Calculated properties

1. Mg3S2Se (P-4m2, no. 115): DFT (r2SCAN) (remark: doubtful) m_h* (harmonic average over directions) 1.157 mₑ
2. SmCo3B (Pm-3m), on the lattice of SmRh3B: SevenNet-l3i5 (machine-learned potential) speed of sound (longitudinal, polycrystalline) 3.106 km/s, S-wave velocity of the polycrystalline material 1.738 km/s, θ_D from elastic constants 232.1 K
3. GaAlP2 (R3m, no. 160): DFT (r2SCAN) density ρ 3.236 g cm⁻³, mean NN distance 2.363 Å, unit-cell parameter a 3.862 Å, unit-cell parameter c 37.82 Å, mean P-site bond distance (CN = 4) 2.365 Å
4. LaNiSn (P63/mmc, no. 194): DFT-PBEsol density ρ 7.656 g cm⁻³, mean NN distance 2.823 Å, unit-cell parameter a 4.518 Å, unit-cell parameter c 7.763 Å, mean Sn-site bond distance (CN = 3) 2.608 Å
5. Lu2ScAlO6 (C2/m, no. 12), -1.5% uniaxial deformation along [010]: DFT-PBEsol frequency of the lowest Γ-point optical mode (negative values denote imaginary frequencies) -70.11 cm-1, mean clamped-ion dielectric constant 4.537, orientationally averaged refractive index in the long-wavelength limit 2.130
6. Ta3V3N10 (Amm2), +0.5% biaxial strain in the (001) plane: DFT (r2SCAN) distance from Ta to its farthest first-shell neighbor 2.161 Å, out-of-plane strain ε_⊥ for the (001) orientation -0.405 %
7. MgY2SnO6 (P-6m2, no. 187), in the MgSc2SnO6 lattice: hybrid DFT (HSE06) mean NN distance 1.969 Å, mean Y-site bond distance (CN = 3) 2.097 Å
8. Nb2O5 (Pbam): DFT-PBEsol (remark: doubtful) electron effective mass m* 0.72 mₑ [measured: Nb2O5 (phase not stated): electron mass 3 m_e (density-of-states)]
9. AgGaSO (Pc), P1 order with 50% unlike pairs: SevenNet-0 (machine-learned potential) V/N 17.7 Å3/atom
10. NaLiHgTe2 (I-4m2): DFT-PBEsol (remark: without LO-TO splitting) highest phonon wavenumber at q = 0 (without LO–TO splitting) 276 cm-1
11. Al3B3As4Sb2 (P3m1, no. 156): AM05 formation enthalpy 0.17 eV atom⁻¹
12. Mo12As3P (Fm-3, no. 202): SG4 V/N 14.6 Å3/atom
13. chalcopyrite magnesium silicon arsenide: DFT-PBEsol strong-absorption onset (α = 10 μm⁻¹) 2.154 eV, reflectivity R(λ = 589 nm) 40.54 %, index of refraction at 589 nm 4.479, extinction coefficient at 589 nm 0.335, index of refraction at 193 nm 1.270, extinction coefficient at 193 nm 2.525
14. TaMo3S8 (Imm2, no. 44): r2SCAN-L DOS near E_F (about ±0.4 eV) 0.268 states/eV per atom
15. Fe6InSb (P4/mmm, no. 123): DFT-PBEsol V/N 13.1 Å3/atom
16. Gd3Cd7 (Cmmm): DFT-PBEsol speed of sound (longitudinal, polycrystalline) 3.179 km/s, S-wave velocity of the polycrystalline material 1.593 km/s, θ_D from elastic constants 187.0 K
17. Li3LuAs2 (P-3m1, no. 164): SevenNet-l3i5 (machine-learned potential) elastic tensor component C44 39.02 GPa, ν_VRH 0.234, speed of sound (longitudinal, polycrystalline) 4.377 km/s, S-wave velocity of the polycrystalline material 2.580 km/s, θ_D from elastic constants 330.5 K
18. Sc6TeO4 (C2/m, no. 12): MACE-MPA-0 (machine-learned potential) formation enthalpy -2.24 eV atom⁻¹
19. BaPb2Te3 (P-3m1, no. 164), -0.5% (0001) biaxial strain: evGW0@PBEsol theoretical smallest valence-to-conduction band gap at the same k-point 1.774 eV, median energy of optical transitions 3.370 eV
20. TaIrCo4 (F-43m, no. 216), +0.75% (001) biaxial strain: hybrid DFT (HSE06) DOS near E_F (about ±0.2 eV) 0.387 states/eV per atom, spin polarization ratio near the Fermi energy -75.46 %, maximum local spin moment 2.112 μB
21. C4H10F4GeS2 (P21/c, no. 14), at p = 4.5 GPa: r2SCAN+D3(BJ) frequency of the lowest Γ-point optical mode (negative values denote imaginary frequencies) 25.11 cm-1
22. Fe4CoAl2 (R-3m), at 2 GPa: MS-B86bl net spin moment 1.23 μB/atom
23. NbWMo2 (Fm-3m, no. 225), in the NbWCr2 lattice: mBEEF (remark: doubtful) ⟨v_F⟩ 7.603 10⁵ m/s
24. ZnCuMo2O8 (P-1, no. 2): hybrid DFT (HSE06) maximum local spin moment 0.743 μB
25. Ga4Se3S (Cm), +1.5% shear strain between [010] and [100]: r2SCAN+D3(BJ) m_h* (harmonic average over directions) 0.359 mₑ, strain-induced change in total energy 0.191 meV atom⁻¹, shearing stress 0.165 GPa
26. In2Ga2Sn3 (P-1, no. 2): DFT-PBEsol formation enthalpy 0.03 eV atom⁻¹
27. Pd6Cu (C2/m): hybrid DFT (HSE06) V/N 14.6 Å3/atom
28. La2Hf2O5Se2 (I4/mmm, no. 139), under biaxial strain of +1.5% in the (001) plane, other dimensions fixed: hybrid DFT (HSE06) theoretical smallest valence-to-conduction band gap at the same k-point 3.007 eV
29. Ag2CuPS4 (Ama2, no. 40): DFT-PBEsol (remark: doubtful) m_h* (harmonic average over directions) 0.628 mₑ
30. FeTi2Si2 (C2/m, no. 12), -3% (001) biaxial strain: DFT (r2SCAN) V/N 13.3 Å3/atom
31. YPdSi (P63/mmc, no. 194): DFT-PBEsol (remark: without LO-TO splitting) highest phonon wavenumber at q = 0 (without LO–TO splitting) 316 cm-1
32. HfWSiGe (P21/m, no. 11), in the HfTiSiGe lattice: PBEsol+SOC DOS near E_F (about ±0.2 eV) 0.512 states/eV per atom